Computed values

Q: What does r²SCAN give for a rhombohedral Co3Ni4Si13As(0001) slab (R3) (spin polarisation off)?
A: The E_surf is 1.27 J m-2.

Task: estimate the r2SCAN with independent particles and HSE06's gap, at long wavelengths result for monoclinic K4Pr2Se2S5 (P2) (gap: HSE06, wavelength: 589, thickness: 500).
Answer: n(0) (IPA) 2.18 and static birefringence Δn (IPA) 0.406